{"formula": "In2BP3O12", "sg": "P6_3/m, no. 176", "case": "negative charge carriers (e⁻)", "xc": "r2SCAN with spin–orbit coupling", "highest power factor over relaxation time (300 K) [×10¹⁰ W/(m K² s)]": 3.1, "highest power factor over relaxation time (600 K) [×10¹⁰ W/(m K² s)]": 8.4, "highest power factor over relaxation time (900 K) [×10¹⁰ W/(m K² s)]": 15}
{"formula": "monoclinic Gd2O3", "sg": "C2/m", "xc": "r²SCAN", "mean phonon frequency (Gd) [cm-1]": 139, "mean phonon frequency (O) [cm-1]": 377}
{"formula": "YBiO4", "sg": "P2_1/c, no. 14", "case": "negative charge carriers (e⁻)", "xc": "HSE06 with spin–orbit coupling", "highest power factor over relaxation time (300 K) [×10¹⁰ W/(m K² s)]": 2.6, "highest power factor over relaxation time (600 K) [×10¹⁰ W/(m K² s)]": 7.0, "highest power factor over relaxation time (900 K) [×10¹⁰ W/(m K² s)]": 12}
{"formula": "lanthanum oxyorthosilicate (La2SiO5)", "sg": "P2_1/c, no. 14", "case": "evaluated at temperature T = 600 K", "xc": "r²SCAN", "frequency below which heat is carried (50%) [cm-1]": 46, "frequency below which heat is carried (90%) [cm-1]": 410}
{"formula": "kyanite-type Al2GeO5", "xc": "r²SCAN", "energy above hull [meV/atom]": 0.0, "cohesive energy [eV/atom]": 5.92, "density [g/cm³]": 4.43}
{"formula": "CrTiNbO6", "sg": "P4_2nm, no. 102", "xc": "r2SCAN+U", "remark": "has imaginary modes; without LO-TO splitting", "top optical phonon [cm-1]": 826}
{"formula": "Ag2CdSnSe4", "sg": "I-42m, no. 121", "case": "positive charge carriers (holes)", "xc": "r2SCAN with spin–orbit coupling", "remark": "The undoped crystal's own electrons and holes change the coefficient by 10 μV/K or more up to 10¹⁸ per cm³ at 300 K, up to 10¹⁹ at 600 K and up to 10²⁰ at 900 K, and the second set's often at heavier doping and lower temperature too. Those values, of which some even have their sign reversed, hang on the gap, and on giving electrons and holes the same relaxation time. r2SCAN usually makes a gap too narrow. HSE06 gives these bands a gap of 0.65 eV", "highest power factor over relaxation time (with a coefficient of at least 100 microvolt per K, 300 K) [×10¹⁰ W/(m K² s)]": 9.2}
{"formula": "silver indium tungstate (AgInW2O8)", "sg": "P2/c, no. 13", "case": "negative charge carriers (e⁻)", "xc": "HSE06 with spin–orbit coupling", "Seebeck coefficient at 300 K (doping 1e+18 per cm³) [μV/K]": -728, "Seebeck coefficient at 300 K (doping 1e+19 per cm³) [μV/K]": -530, "Seebeck coefficient at 300 K (doping 1e+20 per cm³) [μV/K]": -333, "Seebeck coefficient at 300 K (doping 1e+21 per cm³) [μV/K]": -147}